With PBEsol, we obtain for Pb4Ir2Pt2C3N [Fmmm] (remark: without LO-TO splitting) a highest Γ-point phonon frequency of 990 cm^-1.
With PET-OMat-S+D3(BJ) (machine-learned potential), we obtain for VNO2F6 [Cmmm] (at 4 GPa) (remark: without LO-TO splitting) a highest Γ-point phonon frequency of 2461 cm^-1.
Calculations on H2Sr2Te [I4/mmm] with PET-MAD-S 1.6 (machine-learned potential) (remark: without LO-TO splitting) yield a highest Γ-point phonon frequency of 933 cm^-1.
With N12, we obtain for La2AsTe [P4/mmm] (remark: without LO-TO splitting) a highest Γ-point phonon frequency of 171 cm^-1.
With r²SCAN, we obtain for ordered Cd0.5Zn0.5SnAs2 [I-4] (P = 3 GPa) (remark: without LO-TO splitting) a highest Γ-point phonon frequency of 247 cm^-1.
With vdW-DF2, we obtain for Al2O6SnZn [P-3m1] (remark: without LO-TO splitting) a highest Γ-point phonon frequency of 828 cm^-1.
Calculations on Ag2PbTe4Zn [I-42m] (P = 1 GPa) with MACE-MPA-0 (machine-learned potential) (remark: without LO-TO splitting) yield a highest Γ-point phonon frequency of 176 cm^-1.
Calculations on ordered Mg0.75Cd0.25S [P-4m2] with LDA (remark: without LO-TO splitting) yield a highest Γ-point phonon frequency of 400 cm^-1.
With MACE-MPA-0 (machine-learned potential), we obtain for AgAu2Ga2Y [P-3m1] (remark: without LO-TO splitting) a highest Γ-point phonon frequency of 167 cm^-1.
Calculations on C3SSe2Y6 [C2/m] (P = 4.5 GPa) with r²SCAN (remark: without LO-TO splitting) yield a highest Γ-point phonon frequency of 481 cm^-1.
With r²SCAN, we obtain for GeLi2Te3 [Imm2] (remark: without LO-TO splitting) a highest Γ-point phonon frequency of 333 cm^-1.
Calculations on Ag2BaBr8 [I422] (+2% uniaxial strain parallel to [110]) with SOGGA (remark: without LO-TO splitting) yield a highest Γ-point phonon frequency of 215 cm^-1.
Calculations on GeO8P2Sr [C2/m] with PBEsol (remark: without LO-TO splitting) yield a highest Γ-point phonon frequency of 1179 cm^-1.
Calculations on Cl3Cs2FH2 [Fmm2] (+1.2% uniaxial strain parallel to [100]) with PBEsol (remark: without LO-TO splitting) yield a highest Γ-point phonon frequency of 2607 cm^-1.
With optPBE-vdW, we obtain for CsCuSe [Cmcm] (-2.4% uniaxial strain parallel to [100]) (remark: without LO-TO splitting) a highest Γ-point phonon frequency of 309 cm^-1.
Calculations on NTi2Zn [R-3m] with PBEsol (remark: without LO-TO splitting) yield a highest Γ-point phonon frequency of 626 cm^-1.